First-principles data

Formula  Symmetry  System  Theory  Result  measured
Cu2Si2PN5  Cmc2_1, no. 36  -  DFT-r2SCAN  heat of formation -0.61 eV per atom  -
NaAu  Fd-3m  -  DFT-PBE  mass density 8.87 g cm⁻³; E_hull (compound itself excluded from the hull) 32 meV/atom; cohesion energy 2.36 eV per atom; total density of states (TDOS) at E_F 0.30 per eV per atom  -
Na11Bi4  Pm-3m, no. 221  -  DFT-r2SCAN  net magnetization 0.00 μB/atom  -
BaPtSbF  P4/nmm, no. 129  -  DFT-r2SCAN  average volume per atom 23.5 A^3/atom  -
ReO3-type calcium hexafluorozirconate  -  -  PBE0  calculated band gap 10.12 eV  -
Sr2HgF6  I4/mmm, no. 139  -  G0W0 from r²SCAN (with r²SCAN's spin-orbit coupling added)  calculated smallest direct gap from G0W0 with spin-orbit coupling 5.69 eV; calculated ΔE_g (direct minus fundamental, SOC-corrected G0W0) 0.00 eV  -
MgAl2SiN4  I-4, no. 82  -  DFT-r2SCAN  calculated band gap 3.76 eV  -
K4Sc5S10  C2/m, no. 12  -  DFT-r2SCAN  S p contribution to the DOS at the Fermi level 93 %  -
sodium iodate (NaIO3)  R3c, no. 161  -  r²SCAN+rVV10  mass density 4.33 g cm⁻³; E_hull (compound itself excluded from the hull) 38 meV/atom; cohesion energy 3.20 eV per atom  NaIO3 (orthorhombic, Pnma): density 4.28 g/cm³ (298 K)
Sr3BiO3I3  P2_1/m, no. 11  -  r²SCAN+rVV10  heat of formation -2.24 eV per atom  -
KOH·2H2O  P4_2mc, no. 105  -  DFT-HSE06  calculated minimum direct energy gap 6.28 eV  -
MoRe3Al4  P4mm  -  DFT-PBE  average volume per atom 14.6 A^3/atom  -
PbOs2O6  Amm2, no. 38  -  DFT-r2SCAN  mass density 9.47 g cm⁻³; cohesion energy 5.14 eV per atom  -
AgPdF3  I4/mcm, no. 140  -  DFT-r2SCAN  heat of formation -1.30 eV per atom  -
LiFeF3  P-1, no. 2  -  DFT-PBE  heat of formation -2.32 eV per atom  -
YAuPb  Pnma, no. 62  no spin  DFT-r2SCAN  mass density 11.14 g cm⁻³; cohesion energy 4.09 eV per atom; total density of states (TDOS) at E_F 0.47 per eV per atom  -